First-principles data

formula & symmetry & system & method & result \\
\hline
O(2×2)/Ru(0001) surface with hcp-site O at 1/4 ML coverage & - & surface O atom (bonded to 3 Ru, and to Mo of the adsorbate; 0.2 Å above the adsorbate-free surface's top heavy atom) beside intact adsorbed Mo(NtBu)2(NMe2)2, coverage 0.57 per nm² & r2SCAN on r2SCAN+rVV10 geometries & Bader charge on O in the ground state -1.00 e; q$_{Bader}$(O) with the core hole (hole charge included) -0.72 e \\
sapphire (Al$_{2}$O$_{3}$) & - & C at the Al position paired with Y at the Al position (C$_{\mathrm{Al}}$–Y$_{\mathrm{Al}}$), charge +1 & r²SCAN & Bader partial charge q on one oxygen atom lying 4.1 Å from the defect center -1.67 e; Bader partial charge q on one aluminum atom lying 4.2 Å from the defect center 2.50 e; Bader partial charge q on one aluminum atom lying 4.4 Å from the defect center 2.51 e \\
monoclinic ZrO2 & P21/c & Hf on Zr's site next to interstitial H, charge +1 & r²SCAN & Bader partial charge q on one oxygen atom lying 2.9 Å from the defect center -1.35 e; Bader partial charge q on one oxygen atom lying 3.0 Å from the defect center -1.36 e; mean Bader charge on 2 O atoms at 3.1 Å from the defect centre -1.32 e; mean Bader charge on 2 Zr atoms at 3.3 Å from the defect centre 2.67 e; Bader partial charge q on one oxygen atom lying 3.5 Å from the defect center -1.36 e; partial charge q from Bader analysis of one O atom 3.6 Å away from the defect center, the lower in signed value of 2 types there -1.36 e \\
cubic Y2O3 & Ia-3 & Bi on Y's site, charge +2, on the Y site with 6 O at 2.28 Å, atom: O with 1 Bi at 2.14 Å and 3 Y at 2.32 to 2.42 Å, 2.1 Å from the defect & r²SCAN & ground-state Bader charge of O -1.32 e; Bader charge difference Δq of O (defective minus pristine crystal) 0.15 e \\